TaMo, thin (001)-oriented layer, thickness ≈ 11 Å, indexed as {110} in the underlying cubic cell, W substituted for the outermost Ta by PBEsol → density of states N(E) averaged over approximately E_F ± 0.2 eV 0.629 states/eV per atom
Ga3NAsSb (No. 44) by HSE06 → density of states N(E) averaged over approximately E_F ± 0.2 eV 0.155 states/eV per atom
Cu2Al (Cmcm), (001) surface, 4.2 Å film by PBEsol → density of states N(E) averaged over approximately E_F ± 0.2 eV 0.503 states/eV per atom
BaPd2Ga (No. 59) by optPBE-vdW → density of states N(E) averaged over approximately E_F ± 0.2 eV 0.380 states/eV per atom
Nb5Mo4Cu (No. 123) by r2SCAN → density of states N(E) averaged over approximately E_F ± 0.2 eV 0.725 states/eV per atom
La3RhPt2In3 (P-62m), (10-10) surface, 13.3 Å film by r2SCAN → density of states N(E) averaged over approximately E_F ± 0.2 eV 0.652 states/eV per atom
Co2AgAl3 (P4/mmm) by PBEsol+SOC → density of states N(E) averaged over approximately E_F ± 0.2 eV 0.534 states/eV per atom
La5FeAg2, thin (010)-oriented layer, thickness ≈ 12 Å, indices referred to the ordered cell, Y substituted for the outermost La by HSE06 → density of states N(E) averaged over approximately E_F ± 0.2 eV 0.778 states/eV per atom
Ta5Mo2 (No. 12) by optB88-vdW → density of states N(E) averaged over approximately E_F ± 0.2 eV 0.888 states/eV per atom
FeCo5(010) surface (No. 65), t_film = 21.0 Å by HSE06 → density of states N(E) averaged over approximately E_F ± 0.2 eV 0.377 states/eV per atom, DOS spin polarization near E_F -39.96 %, highest spin moment of any atom 3.289 μB
Cu4Al3 (No. 160) by PBEsol → density of states N(E) averaged over approximately E_F ± 0.2 eV 0.235 states/eV per atom
Mg4ScRh5 (P4/mmm) by r2SCAN (remark: doubtful) → density of states N(E) averaged over approximately E_F ± 0.2 eV 0.491 states/eV per atom
MgLaAu2Zn2(10-10) surface (No. 164), t_film = 11.6 Å by PBEsol → density of states N(E) averaged over approximately E_F ± 0.2 eV 0.645 states/eV per atom
Ba2AuSi (R3m) by HSE06 → density of states N(E) averaged over approximately E_F ± 0.2 eV 0.535 states/eV per atom, average band velocity magnitude at E_F 3.841 10⁵ m/s
Fe2Mo(10-10) surface (No. 194), t_film = 12.0 Å by vdW-DF2 → density of states N(E) averaged over approximately E_F ± 0.2 eV 1.405 states/eV per atom, DOS spin polarization near E_F -1.30 %, highest spin moment of any atom 2.225 μB
TiNb2CN2 (No. 139) by HSE06 → density of states N(E) averaged over approximately E_F ± 0.2 eV 0.270 states/eV per atom